DFT results

Y2PtTe, (11-20) film, about 10 Å thick (on the ordered crystal's own axes), with Ir for the outermost Pt
functional: DFT-PBEsol
work function: 3.64 eV

Au4In3Sb3 [P3m1], (11-20) surface, 9.1 Å film
functional: DFT-PBEsol
work function: 4.37 eV

TiTaMo3(110) slab [No. 42], film 10.4 angstroms in thickness
functional: vdW-DF
work function: 3.42 eV

YVN2 [P63/mmc], (11-20) surface, 7.7 Å film
functional: DFT-HSE06
remark: doubtful
work function: 2.84 eV

LaPb(001) slab [No. 141], film 5.5 angstroms in thickness
functional: DFT-r2SCAN
work function: 2.66 eV

WCr2(001) slab [No. 139], film 17.6 angstroms in thickness
functional: DFT-PBEsol
work function: 3.89 eV

SrMg2Pt(11-20) slab [No. 160], film 11.5 angstroms in thickness
functional: DFT-PBEsol
work function: 3.15 eV

CoAgAl(110) slab [No. 107], film 8.2 angstroms in thickness
functional: DFT-PBEsol
work function: 4.70 eV

In2Sn7 [P-31m], (10-10) surface, 9.8 Å film
functional: vdW-DF-cx
work function: 3.83 eV

BaAu2GaAl(100) slab [No. 129], film 6.9 angstroms in thickness
functional: HISS
work function: 3.32 eV

Ca2Ni2Ga3 [C2/m], (001) surface, 12.3 Å film
functional: DFT-PBEsol
work function: 3.65 eV

Zr2TiZn3, (101) film, about 12 Å thick ({310} on the underlying cubic axes)
functional: DFT-r2SCAN
work function: 3.94 eV

Y3Fe2B2N3(100) slab [No. 139], film 5.1 angstroms in thickness
functional: DFT-r2SCAN
remark: doubtful
work function: 3.31 eV

Nb5Ir4Pd(101) slab [No. 123], film 8.4 angstroms in thickness
functional: SOGGA
work function: 4.17 eV

Rh2NiAl4(0001) slab [No. 166], film 13.3 angstroms in thickness
functional: DFT-PBEsol
work function: 4.31 eV

Sr6Sb3O2 [I4/mmm], (101) surface, 4.9 Å film
functional: AM05
remark: doubtful
work function: 2.36 eV

BaMn2Ge2(101) slab [No. 139], film 11.5 angstroms in thickness
functional: DFT-r2SCAN
work function: 4.20 eV

ScGaAl(010) slab [No. 62], film 8.1 angstroms in thickness
functional: DFT-r2SCAN
work function: 4.21 eV

MgHfSn2(10-10) slab [No. 166], film 8.6 angstroms in thickness
functional: DFT-r2SCAN
work function: 3.83 eV

Hf3VAl2C2(11-20) slab [No. 156], film 6.3 angstroms in thickness
functional: DFT-PBEsol
work function: 3.38 eV

NiCuAl2(110) slab [No. 225], film 4.1 angstroms in thickness
functional: DFT-PBEsol
work function: 4.74 eV

RhPt2B(100) slab [No. 59], film 8.3 angstroms in thickness
functional: DFT-PBEsol
remark: doubtful: the cells may differ in a second way, such as a distortion that only some of them made, so their differences needn't come from the stated change
work function: 5.27 eV

MnCoGa [I4mm], (100) surface, 4.4 Å film
functional: DFT-r2SCAN
work function: 3.94 eV

TiRu2Ni3Al4, (110)-cut slab, around 8 angstroms thick, outermost aluminum swapped out for silicon
functional: DFT-HSE06
work function: 4.69 eV